Simulation summary

When diffusion of the pair of substitutional Si and a vacancy on Ni sites along the coincidence interface of NiAl(110) with Si-terminated 3C-SiC(111) (matched at 10:14 surface cells, rotated by 10.9°, SiC strained by 1.4% and -0.6%) is calculated with RPBE (remark: the same calculation in r2SCAN missed its lab check; an idealized interface; a path might leave an antisite behind; the defect's lowest form includes an antisite, and might come apart), the excess migration barrier over bulk for the easiest direction is 0.74 eV and the migration barrier in the easiest direction minus the bulk's, plus the segregation energy is -0.39 eV. When the Ga_{Mg} defect in magnesium oxide MgO (charge 0, spin 1/2, about Oh symmetry, nucleus: Ga with 6 O at 2.16 to 2.19 Å, part of the defect and with the most spin) is calculated with DD-PBE0 on HSE06 geometries (remark: this charge is never the stable one; the isotropic part lacks core polarization), the ⁶⁹Ga isotropic hyperfine coupling is 8649 MHz and the ⁶⁹Ga anisotropic hyperfine parameter b (A∥ = a + 2b) is 0.00 MHz.